Q: What does r2SCAN give for huntite-type terbium aluminium borate?
A: The largest longitudinal e is 0.96 C/m², the largest longitudinal d is 5.9 pC/N, the largest shear d is 13.1 pC/N, the size of hydrostatic d is 0.0 pC/N, the largest longitudinal g is 58.6 mV m/N and the largest thickness coupling k2 is 2.5 %.

Task: estimate the r²SCAN+U and HSE06 result for tetragonal perovskite bismuth cobaltate.
Answer: largest longitudinal e 3.90 C/m², largest longitudinal d 78.6 pC/N, largest shear d 194 pC/N, size of hydrostatic d 19.3 pC/N, largest longitudinal g 126 mV m/N and largest thickness coupling k2 32.4 %

Q: What does r2SCAN give for 15R-carborundum?
A: The largest longitudinal e is 0.07 C/m², the largest longitudinal d is 0.1 pC/N, the largest shear d is 0.1 pC/N, the size of hydrostatic d is 0.1 pC/N, the largest longitudinal g is 1.5 mV m/N and the largest thickness coupling k2 is 0.0 %.

Q: What does r²SCAN and HSE06 give for Cu$_2$MnS$_4$Ti (I-42m, No. 121)?
A: The largest longitudinal e is 0.10 C/m², the largest longitudinal d is 1.7 pC/N, the largest shear d is 7.0 pC/N, the size of hydrostatic d is 0.0 pC/N, the largest longitudinal g is 17.9 mV m/N and the largest thickness coupling k2 is 0.1 %.